Task: estimate the r²SCAN ΔSCF on r²SCAN+rVV10 geometries result for a surface Zr atom (bonded to 8 O; 1.6 Å below the adsorbate-free surface's top heavy atom) beside reacted acetylacetone (enol) (split into C5H7O2 (on Zr) and H (on O)) on (-111)-oriented monoclinic ZrO2 after surface hydroxylation (4.5 × 10¹⁴ OH/cm² in bridging sites) (at a coverage of 0.75/nm²) (remark: its lab check passed, but had no case like this; other products may be lower; less sure for a transition metal in a compound).
Answer: ΔEB(Zr 3d5/2) relative to the substrate line 0.33 eV, initial-state term of ΔEB(Zr 3d5/2) relative to the substrate line 0.30 eV and final-state contribution to the Zr 3d5/2 core-level shift relative to the substrate peak 0.03 eV